Within r2SCAN, Co3Pt5 (space group Cmmm, No. 65) is found to have a calculated band gap including spin-orbit coupling of 0.00 eV.
Within r2SCAN, InGa3Sn3 (space group P63/m, No. 176) is found to have a calculated band gap including spin-orbit coupling of 0.00 eV.
PrAuSb2 (space group P4/nmm, No. 129) was studied in r2SCAN+rVV10 (remark: 4f levels left out), where its calculated band gap including spin-orbit coupling equals 0.00 eV.
Within r2SCAN+rVV10, CoPtTe4 (space group C2/m, No. 12) is found to have a calculated band gap including spin-orbit coupling of 0.00 eV.
PdPt4B (space group C2/c, No. 15) was studied in r2SCAN, where its calculated band gap including spin-orbit coupling equals 0.00 eV.
Within r2SCAN, Ta2IrPd6 (space group C2/m) is found to have a calculated band gap including spin-orbit coupling of 0.00 eV.
Ca2Pd2Sn (space group Fdd2, No. 43) was studied in HSE06, where its calculated band gap including spin-orbit coupling equals 0.00 eV.
Pd2VTe3 (space group P21/m, No. 11) was studied in r2SCAN+rVV10, where its calculated band gap including spin-orbit coupling equals 0.00 eV.
BaCo2Sn2 (space group C2/c, No. 15) was studied in r2SCAN, where its calculated band gap including spin-orbit coupling equals 0.00 eV.
Within r2SCAN+rVV10, Tl4Se2S (space group Cmcm) is found to have a calculated band gap including spin-orbit coupling of 0.00 eV.
Within HSE06, Sc3SnTe2 (space group C2/m, No. 12) is found to have a calculated band gap including spin-orbit coupling of 0.00 eV.
Within r2SCAN, Ir3Au2In8 (space group Cmmm, No. 65) is found to have a calculated band gap including spin-orbit coupling of 0.00 eV.
Within r2SCAN, TiGaSb (space group P4/nmm) is found to have a calculated band gap including spin-orbit coupling of 0.00 eV.
AgSn2Se3S (space group R-3m, No. 166) was studied in r2SCAN+rVV10, where its calculated band gap including spin-orbit coupling equals 0.00 eV.
AuSb3S (space group P21/m, No. 11) was studied in HSE06, where its calculated band gap including spin-orbit coupling equals 0.00 eV.
Within HSE06, YRuRhSn (space group F-43m, No. 216) is found to have a calculated band gap including spin-orbit coupling of 0.00 eV.
NaTlRhF6 (space group P42nm, No. 102) was studied in HSE06, where its calculated band gap including spin-orbit coupling equals 0.00 eV.
La6Te3SeS2 (space group C2/m, No. 12) was studied in HSE06, where its calculated band gap including spin-orbit coupling equals 0.00 eV.
MgPtGa6 (space group C2/m, No. 12) was studied in r2SCAN, where its calculated band gap including spin-orbit coupling equals 0.00 eV.
Cr3VTe8 (space group P-1, No. 2) was studied in r2SCAN+rVV10, where its calculated band gap including spin-orbit coupling equals 0.00 eV.
Within HSE06, Ba4NiTa10O30 (space group C2) is found to have a calculated band gap including spin-orbit coupling of 3.91 eV.
Ba3Sn4Ge2 (space group C2/m, No. 12) was studied in r2SCAN, where its calculated band gap including spin-orbit coupling equals 0.00 eV.
Within r2SCAN+rVV10, In2Bi (space group I4/mmm, No. 139) is found to have a calculated band gap including spin-orbit coupling of 0.00 eV.
Within r2SCAN, YMnSb3 (space group Pbcm, No. 57) is found to have a calculated band gap including spin-orbit coupling of 0.00 eV.